Simulation summary

## bare monoclinic ZrO2(-111), etch step HBr(g) → Br (on 1 Zr) + H (on 1 O) (HBr splitting its H-Br bond, starting over Zr and O), 1.33 nm² cell
RPBE//r²SCAN+rVV10 results
remark: not checked against measurements
reaction energy (from the separated reactants to the product): -1.24 eV

## dissociative electron capture by gaseous TaOBr to give TaO + Br⁻
r²SCAN-D4//ωB97X-D3(BJ) results
remark: not checked against measurements; a ground state's spin is unsure
thermochemical threshold energy at 0 K: 0.71 eV